## a single Ta adatom at an A step (with a square microfacet) of Ir(111)
transition-state theory on PBEsol with r²SCAN+rVV10's prefactor results
remark: the same calculation in r2SCAN+rVV10 missed its lab check on barriers; the prefactor is assumed, and may be tenfold off
Γ_ex per path for step descent at 25 °C: 3.3 s⁻¹
Γ_ex per path for step descent at 100 °C: 810 s⁻¹
Γ_ex per path for step descent at 250 °C: 430000 s⁻¹
Γ_ex per path for step descent at 400 °C: 1.4e+07 s⁻¹

## a single Mg adatom at a B step (with a triangular microfacet) of Pd(111)
transition-state theory on RPBE with PBEsol's prefactor results
remark: the same calculation in r2SCAN+rVV10 missed its lab check on barriers; the slab's magnetism may be an artefact; the prefactor is assumed, and may be tenfold off
Γ_ex per path for step descent at 25 °C: 2.2e+08 s⁻¹
Γ_ex per path for step descent at 100 °C: 1.5e+09 s⁻¹
Γ_ex per path for step descent at 250 °C: 1.3e+10 s⁻¹
Γ_ex per path for step descent at 400 °C: 4.4e+10 s⁻¹

## one Au adatom at the triangular-microfaceted B step of the Hf(0001) surface
transition-state theory on r²SCAN+rVV10 with PBEsol's prefactor results
remark: this method missed its lab check on barriers; the program warned about an electronic state; the slab's magnetism may be an artefact; the prefactor is assumed, and may be tenfold off
Γ_ex per path for step descent at 25 °C: 9.4 s⁻¹
Γ_ex per path for step descent at 100 °C: 1600 s⁻¹
Γ_ex per path for step descent at 250 °C: 590000 s⁻¹
Γ_ex per path for step descent at 400 °C: 1.5e+07 s⁻¹

## a single Ru adatom at a B step (with a triangular microfacet) of Ag(111)
transition-state theory on RPBE with r²SCAN+rVV10's prefactor results
remark: the same calculation in r2SCAN+rVV10 missed its lab check on barriers; the adatom is metastable, as it's lower once it enters or rearranges the surface; the prefactor is assumed, and may be tenfold off; only a scale, as the barrier is under 3 kT
Γ_ex per path for step descent at 25 °C: 1.1e+12 s⁻¹
Γ_ex per path for step descent at 100 °C: 1.2e+12 s⁻¹
Γ_ex per path for step descent at 250 °C: 1.3e+12 s⁻¹
Γ_ex per path for step descent at 400 °C: 1.4e+12 s⁻¹

## a single Cu adatom at an A step (with a square microfacet), with Sn in every second site of its edge, of Cu(111)
transition-state theory on RPBE with r²SCAN+rVV10's prefactor results
remark: the same calculation in r2SCAN+rVV10 missed its lab check on barriers; the adatom is metastable, as it's lower once it enters or rearranges the surface; the added element's arrangement is assumed; the prefactor is assumed, and may be tenfold off
Γ_ex per path for step descent at 25 °C: 1.6e+09 s⁻¹
Γ_ex per path for step descent at 100 °C: 7.3e+09 s⁻¹
Γ_ex per path for step descent at 250 °C: 4.2e+10 s⁻¹
Γ_ex per path for step descent at 400 °C: 1.1e+11 s⁻¹

## a single Zr adatom at an A step (with a square microfacet) of Re(0001)
transition-state theory on RPBE with r²SCAN+rVV10's prefactor results
remark: the same calculation in r2SCAN+rVV10 missed its lab check on barriers; the prefactor is assumed, and may be tenfold off
Γ_ex per path for step descent at 25 °C: 0.088 s⁻¹
Γ_ex per path for step descent at 100 °C: 43 s⁻¹
Γ_ex per path for step descent at 250 °C: 49000 s⁻¹
Γ_ex per path for step descent at 400 °C: 2.4e+06 s⁻¹

## lone aluminum adatom at an A step on Al(111) whose edge has silver in every second site
transition-state theory on r²SCAN+rVV10 results
remark: this method missed its lab check on barriers; the adatom is metastable, as it's lower once it enters or rearranges the surface; the added element's arrangement is assumed; the prefactor is assumed, and may be tenfold off; only a scale, as the barrier is under 3 kT
Γ_ex per path for step descent at 25 °C: 1.7e+12 s⁻¹
Γ_ex per path for step descent at 100 °C: 1.8e+12 s⁻¹
Γ_ex per path for step descent at 250 °C: 2.1e+12 s⁻¹
Γ_ex per path for step descent at 400 °C: 2.3e+12 s⁻¹

## Al monomer at an A step (square microfacet) on Mg(0001)
transition-state theory on r²SCAN+rVV10 results
remark: this method missed its lab check on barriers; the adatom is metastable, as it's lower once it enters or rearranges the surface; the prefactor is assumed, and may be tenfold off; only a scale, as the barrier is under 3 kT
Γ_ex per path for step descent at 250 °C: 2.3e+11 s⁻¹
Γ_ex per path for step descent at 400 °C: 3.9e+11 s⁻¹